formula & symmetry & system & method & result \\
\hline
Ca1 Ni4 Sb2 & P4₂/mnm, No. 136 & - & BLYP & DOS near EF (about ±0.4 eV) 0.895 states/eV per atom \\
WMo2ReSe8 & Pm & - & r2SCAN+D3(BJ)-ATM & DOS near EF (about ±0.4 eV) 0.451 states/eV per atom \\
C7 Hf3 Nb3 Ti1 & Cm, No. 8 & neutral Cᵢ defect, supercell size: 42 atoms & HSE & DOS near EF (about ±0.4 eV) 0.202 states/eV per atom \\
C2 Hf2 N3 Zr3 & R3m, No. 160 & B_C defect (next to 3 Hf and 3 Zr), substituted fraction x = 1/8 & HSE & DOS near EF (about ±0.4 eV) 0.181 states/eV per atom \\
Hf3 Mo1 S4 Se2 Te2 & Cm, No. 8 & - & r²SCAN & DOS near EF (about ±0.4 eV) 0.475 states/eV per atom; energy of mixing ΔE_mix (reference states: Hf₂S₂TeSe and Mo₂S₂TeSe, both in space group Imm2) 106.5 meV per atom \\
NiAgAl2 & P4/mmm & neutral Ni-on-Al antisite, 32-atom cell & HISS & DOS near EF (about ±0.4 eV) 0.232 states/eV per atom \\
Hf2 Mg3 N6 Ta1 & C2/m, No. 12 & neutral Hf_Mg defect (site 1 of 2), supercell size: 36 atoms & r²SCAN & DOS near EF (about ±0.4 eV) 0.142 states/eV per atom \\
Al1 Co3 Ti2 & Cmmm, No. 65 & Zr_Ti defect, substituted fraction x = 1/8 & GGA-PBEsol & DOS near EF (about ±0.4 eV) 0.780 states/eV per atom; spin polarization P close to the Fermi level 17.76 %; net magnetic moment of the simulation cell (spin only) 7.048 Bohr magnetons; maximum local spin moment 0.709 Bohr magnetons \\
Mo1 Rh2 & Pnma, No. 62 & - & HISS & DOS near EF (about ±0.4 eV) 0.450 states/eV per atom \\
Au4 Sb1 Sr1 & F-43m, No. 216 & neutral Bᵢ defect, supercell size: 24 atoms & GGA-PBEsol & DOS near EF (about ±0.4 eV) 0.291 states/eV per atom \\
Mo2 N3 Zr1 & P6₃/mcm, No. 193 & W_Mo defect, substituted fraction x = 1/12 & r2SCAN+D3(BJ) & DOS near EF (about ±0.4 eV) 0.440 states/eV per atom \\
alpha-TiPd & - & Nb_Ti defect, substituted fraction x = 1/16 & SG4 & DOS near EF (about ±0.4 eV) 1.164 states/eV per atom \\